Computed values

We ran r²SCAN on the point defect Heᵢ in Zr₆AlN [#148] and found that its binding energy (BE) of one additional He atom is -2.49 eV, its volume occupied by a single inserted He atom is 6.2 Å3 and its change in the cell's net magnetic moment due to a single helium interstitial is 0.00 Bohr magnetons.

When the point defect Heᵢ in SrCaZr₁₀Bi₂N₅ [#44] is calculated with r²SCAN, the binding energy (BE) of one additional He atom is -0.73 eV, the volume occupied by a single inserted He atom is 5.8 Å3 and the change in the cell's net magnetic moment due to a single helium interstitial is 0.00 Bohr magnetons.

When interstitial He in Ta2S [P2/c] is calculated with r²SCAN (remark: in a cell of 18 atoms), the binding energy (BE) of one additional He atom is -1.48 eV and the volume occupied by a single inserted He atom is 7.0 Å3.

When interstitial He in Ti6IrPt6Ge2As5 [P1] is calculated with r²SCAN (remark: in a cell of 20 atoms), the binding energy (BE) of one additional He atom is -0.69 eV and the volume occupied by a single inserted He atom is 3.0 Å3.

We ran r²SCAN on interstitial He in ilmenite-type CuVO3 [R-3] and found that its binding energy (BE) of one additional He atom is -1.32 eV, its volume occupied by a single inserted He atom is 3.7 Å3 and its change in the cell's net magnetic moment due to a single helium interstitial is 0.00 Bohr magnetons.

We ran r²SCAN on the point defect Heᵢ in BaNb₈O₁₄ [#55] and found that its binding energy (BE) of one additional He atom is -1.16 eV, its volume occupied by a single inserted He atom is 3.0 Å3 and its change in the cell's net magnetic moment due to a single helium interstitial is 0.00 Bohr magnetons.

When the point defect Heᵢ in HfTa₂P [#63] is calculated with r²SCAN (remark: in a cell of 24 atoms), the binding energy (BE) of one additional He atom is -3.70 eV and the volume occupied by a single inserted He atom is 5.1 Å3.

We ran r²SCAN on the point defect Heᵢ in Na₃Lu₅Ag₂O₁₀ [#166] (remark: in a cell of 60 atoms) and found that its binding energy (BE) of one additional He atom is -0.89 eV and its volume occupied by a single inserted He atom is 2.7 Å3.

We ran r²SCAN on the point defect Heᵢ in SrNi₇Al₈ [#123] (remark: in a cell of 32 atoms) and found that its binding energy (BE) of one additional He atom is -1.78 eV and its volume occupied by a single inserted He atom is 4.9 Å3.

We ran r²SCAN on the point defect Heᵢ in Zr₅Ge₃ [#193] and found that its binding energy (BE) of one additional He atom is -2.01 eV, its volume occupied by a single inserted He atom is 4.4 Å3 and its change in the cell's net magnetic moment due to a single helium interstitial is 0.00 Bohr magnetons.

We ran r²SCAN on interstitial He in Rh3GaSb [P4/nmm] (remark: in a cell of 40 atoms) and found that its binding energy (BE) of one additional He atom is -1.34 eV and its volume occupied by a single inserted He atom is 3.1 Å3.

When the point defect Heᵢ in LaZr₄SbN₂ [#63] is calculated with r²SCAN, the binding energy (BE) of one additional He atom is -1.03 eV, the volume occupied by a single inserted He atom is 4.1 Å3 and the change in the cell's net magnetic moment due to a single helium interstitial is 0.00 Bohr magnetons.

We ran r²SCAN on the point defect Heᵢ in Sc₆Hf₄C₈Bi [#10] and found that its binding energy (BE) of one additional He atom is -0.89 eV, its volume occupied by a single inserted He atom is 2.8 Å3 and its change in the cell's net magnetic moment due to a single helium interstitial is -0.88 Bohr magnetons.

When the point defect Heᵢ in CaSc₈SiS₁₀ [#1] is calculated with r²SCAN, the binding energy (BE) of one additional He atom is -0.35 eV.

When the point defect Heᵢ in GeSi₂N₄ [#11] is calculated with r²SCAN, the binding energy (BE) of one additional He atom is -0.39 eV, the volume occupied by a single inserted He atom is 0.6 Å3 and the change in the cell's net magnetic moment due to a single helium interstitial is 0.00 Bohr magnetons.

When the point defect Heᵢ in Y₂TeO₆ [#19] is calculated with r²SCAN, the binding energy (BE) of one additional He atom is -0.73 eV, the volume occupied by a single inserted He atom is 2.6 Å3 and the change in the cell's net magnetic moment due to a single helium interstitial is 0.00 Bohr magnetons.

We ran r²SCAN on the point defect Heᵢ in U₄Zr₄P₇ [#160] and found that its binding energy (BE) of one additional He atom is -1.23 eV, its volume occupied by a single inserted He atom is 3.3 Å3 and its change in the cell's net magnetic moment due to a single helium interstitial is 0.25 Bohr magnetons.

We ran r²SCAN on the point defect Heᵢ in Na₂Mg₂NiAl₂₂Ti₂O₄₁ [#12] and found that its binding energy (BE) of one additional He atom is -0.28 eV, its volume occupied by a single inserted He atom is -1.5 Å3 and its change in the cell's net magnetic moment due to a single helium interstitial is 0.00 Bohr magnetons.

When the point defect Heᵢ in Pd₄Cu₃Al₉ [#164] is calculated with r²SCAN, the binding energy (BE) of one additional He atom is -1.37 eV, the volume occupied by a single inserted He atom is 3.9 Å3 and the change in the cell's net magnetic moment due to a single helium interstitial is 0.00 Bohr magnetons.

We ran r²SCAN on the point defect Heᵢ in aluminium titanate [#2] and found that its binding energy (BE) of one additional He atom is -1.81 eV, its volume occupied by a single inserted He atom is 3.1 Å3 and its change in the cell's net magnetic moment due to a single helium interstitial is 0.00 Bohr magnetons.

When the point defect Heᵢ in Ba₂Sc₂O₅ [#55] is calculated with r²SCAN, the binding energy (BE) of one additional He atom is -0.43 eV, the volume occupied by a single inserted He atom is 2.4 Å3 and the change in the cell's net magnetic moment due to a single helium interstitial is 0.00 Bohr magnetons.

We ran r²SCAN on interstitial He in Nb4AuC3 [P63/mmc] and found that its binding energy (BE) of one additional He atom is -2.42 eV, its volume occupied by a single inserted He atom is 8.3 Å3 and its change in the cell's net magnetic moment due to a single helium interstitial is 0.00 Bohr magnetons.

We ran r²SCAN on interstitial He in Th7Co4Si9 [P-6] and found that its binding energy (BE) of one additional He atom is -0.89 eV, its volume occupied by a single inserted He atom is 4.0 Å3 and its change in the cell's net magnetic moment due to a single helium interstitial is 0.13 Bohr magnetons.

We ran r²SCAN on the point defect Heᵢ in trivanadium tetrasulfide [#176] and found that its binding energy (BE) of one additional He atom is -0.02 eV, its volume occupied by a single inserted He atom is 0.7 Å3 and its change in the cell's net magnetic moment due to a single helium interstitial is 0.00 Bohr magnetons.

We ran r²SCAN on the point defect Heᵢ in Y₅Ni₁₀Al₂ [#8] (remark: in a cell of 17 atoms) and found that its binding energy (BE) of one additional He atom is -1.04 eV and its volume occupied by a single inserted He atom is 2.8 Å3.

We ran r²SCAN on interstitial He in Hf10Ga7 [P-31m] (remark: in a cell of 17 atoms) and found that its binding energy (BE) of one additional He atom is -1.76 eV and its volume occupied by a single inserted He atom is 4.4 Å3.

When the point defect Heᵢ in Hf₅Ti₂N₈ [#12] is calculated with r²SCAN (remark: in a cell of 15 atoms), the binding energy (BE) of one additional He atom is -0.75 eV and the volume occupied by a single inserted He atom is 1.4 Å3.

When the point defect Heᵢ in La₃Nb₂N₆ [#139] is calculated with r²SCAN, the binding energy (BE) of one additional He atom is -0.90 eV, the volume occupied by a single inserted He atom is 3.4 Å3 and the change in the cell's net magnetic moment due to a single helium interstitial is 0.00 Bohr magnetons.

We ran GGA-PBEsol on the point defect Heᵢ in Ta₁₄Nb₄W₆GeS₃ [#99] and found that its binding energy (BE) of one additional He atom is -1.79 eV, its volume occupied by a single inserted He atom is 177.2 Å3 and its change in the cell's net magnetic moment due to a single helium interstitial is 0.00 Bohr magnetons.

When the point defect Heᵢ in Hf₂Ti₆N₈Te [#65] is calculated with r²SCAN (remark: in a cell of 34 atoms), the binding energy (BE) of one additional He atom is -0.27 eV and the volume occupied by a single inserted He atom is 0.9 Å3.

When the point defect Heᵢ in La₂ScZr₄S₁₀ [#12] is calculated with r²SCAN, the binding energy (BE) of one additional He atom is -0.68 eV, the volume occupied by a single inserted He atom is 6.5 Å3 and the change in the cell's net magnetic moment due to a single helium interstitial is 0.91 Bohr magnetons.

We ran r²SCAN on the point defect Heᵢ in GaZr₆N₄ [#63] and found that its binding energy (BE) of one additional He atom is -2.89 eV, its volume occupied by a single inserted He atom is 4.5 Å3 and its change in the cell's net magnetic moment due to a single helium interstitial is 0.00 Bohr magnetons.